compound	space group	case	functional	remark	result
monoclinic HfO2	P21/c	Ni on Hf's site, charge -2, 2 unpaired electrons	hybrid DFT (HSE06)	-	on-site force constant of Ni (softest direction) 7.9 eV/Å²; on-site force constant of Ni (intermediate direction) 8.1 eV/Å²; on-site force constant of Ni (stiffest direction) 13.6 eV/Å²
α-cristobalite SiO2(101) surface with 4.9 single silanol groups per nm²	-	band of the rock of CH3 bonded to N (mixed with the antisymmetric deformation of CH3 bonded to N; the 2nd highest in wavenumber of 4 such; one mode per cell) at the reacting site after the step O-SiMe3* + SiH(NMe2)3 → O-SiH(NMe2)2* + SiMe3(NMe2) (earlier: SiMe3(NMe2) binds at O-H and loses NMe2 as HNMe2), cell covering 1.6 square nanometres	DFT (PBEsol)	not checked against measurements; the product may have lower forms	infrared intensity (per cell, field normal to the surface) 74 km/mol